NiHf2Ge2(010) surface (C2/m, #12), 7.8 Å film by BLYP -> average DOS within approximately ±0.2 eV of the Fermi level 0.807 states/eV per atom
Ga6Ni4Y (P-6m2, #187) by MS-PBEl -> average DOS within approximately ±0.4 eV of the Fermi level 0.377 states/eV per atom
Al5Ni2RuTi2(101) surface (P4/mmm, #123), 8.6 Å film by DFT (PBEsol) -> average DOS within approximately ±0.2 eV of the Fermi level 0.767 states/eV per atom
AcOBr (P4/nmm), (100) surface, 10.7 Å film by r²SCAN+D3(BJ)-ATM -> E_vac − E_VBM 5.53 eV
Cu4AgGd (F-43m, #216), neutral H at an interstitial site, 24-atom cell, from the pure elements by DFT (r2SCAN) -> ΔEf 0.18 eV
SnCdAg2Te3Se (Cm, #8) by DFT (LDA) -> reflectance R at λ = 589 nm 29.27 %, n at 589 nm 3.127, extinction coefficient at 589 nm 0.807, n at 193 nm 1.354, extinction coefficient at 193 nm 2.115
CuAg9(110) surface (Pmmm, #47), 9.3 Å film by r²SCAN+D3(BJ)-ATM (remark: doubtful) -> average DOS within approximately ±0.2 eV of the Fermi level 0.398 states/eV per atom
In5Ni6Mg(100) surface (C2/m, #12), 13.1 Å film by hybrid DFT (HSE06) -> average DOS within approximately ±0.2 eV of the Fermi level 0.411 states/eV per atom
Sr2AlBiO6 (I4/m) by DD-r²SCANH (remark: doubtful) -> calculated largest Eg near the Fermi energy 3.177 eV
ordered AlP0.4As0.6 (C2, #5) by hybrid DFT (HSE06) -> calculated direct gap Eg,dir 2.544 eV, direction-averaged hole mass mh (harmonic mean) 0.294 m_0
LaTl2BiSe4 (P2/m), neutral Se-on-Bi antisite, 32-atom cell, from the pure elements by PET-OMat-S (machine-learned potential) -> ΔEf 2.33 eV
ordered Mg0.5Cd0.5Se (P3m1, #156), neutral Cd vacancy (site 1 of 3), 48-atom cell, from the pure elements by DFT (PBEsol) (remark: doubtful) -> ΔEf 3.43 eV
Al3NiCoIrZr3 (P3, #143) by MS-B86bl -> average DOS within approximately ±0.4 eV of the Fermi level 0.534 states/eV per atom
In2Ca4O (I41/amd, #141), Pb substitutional on Ca (13-fold site), 1 in 16 by DFT (r2SCAN) -> substitution energy 1.10 eV
AgScSrSe3 (Cmcm, #63) by DFT (r2SCAN) -> calculated bandgap energy 1.27 eV
AgAuC2N2S2 (Cc) by DFT (PBEsol) -> electron band mass 0.61 m_0
Ni5Ti (F-43m, #216) by DFT (r2SCAN) -> bulk modulus 214 GPa
TaLa2KO6 (C2/m, #12), S substitutional on O (site 1 of 4), 1 in 24 by SevenNet-0 (machine-learned potential) -> substitution energy 4.05 eV
BeSiSb2 (I-42d, #122) by DFT (r2SCAN) -> direction-averaged hole mass mh (harmonic mean) 0.170 m_0
Ca2Mg2CuP3 (P63/mmc), neutral P-on-Cu antisite, 48-atom cell by hybrid DFT (HSE06) -> calculated largest Eg near the Fermi energy 0.711 eV, calculated HOMO-LUMO gap 0.711 eV
elemental silicon (Si) (P21/m, #11), (010) surface plane, 11.5 Å film, hydrogen-capped by revTPSS -> E_vac − E_CBM 3.42 eV
ordered Zr0.5Ti1.5Ge (I4mm, #107) by PET-MAD-S 1.6 (machine-learned potential) -> C44 63.59 GPa, polycrystalline Poisson's ratio ν (Hill average) 0.281
RuRh2Pd (R-3m) by DFT (r2SCAN) -> calculated bandgap energy 0.00 eV
Co4PtNi4 (I4/mmm) by r²SCAN+rVV10 (remark: doubtful: it includes the strain energy of another functional's geometry) -> heat of formation -0.05 eV/atom
FeCs2F6(11-20) surface (P-3m1, #164), 12.2 Å film by hybrid DFT (HSE06) -> total magnetic moment per atom 0.44 μ_B/atom
Pt2YCa(110) surface (P4/mmm, #123), 9.8 Å film by MS-PBEl -> work function 3.00 eV
Pt3PdTe7Se (P1, #1) by DFT (PBEsol) (remark: doubtful: differences from other cells or methods may come from unequal k-meshes, smearings or other settings) -> Hill-averaged shear modulus GH 32.93 GPa, VRH Young's modulus 89.45 GPa
SnPbRb2GeSe4 (Cm, #8) by hybrid DFT (HSE06) -> calculated bandgap energy 1.30 eV
InIr7 (Fm-3m, #225), neutral In vacancy, 32-atom cell, In-rich by LAK (remark: doubtful: it includes the strain energy of another functional's geometry) -> ΔEf 0.42 eV
Ta2MgSe3S (Pmn21, #31) by DFT (PBEsol) -> bulk modulus 82 GPa
Zn2PAt (I-42d), (110) surface, 8.5 Å film by mBEEF -> E_vac − E_VBM 6.05 eV
AlCu2Ni (Cm, #8), neutral Al vacancy, 36-atom cell by DFT (r2SCAN) -> average DOS within approximately ±0.4 eV of the Fermi level 0.526 states/eV per atom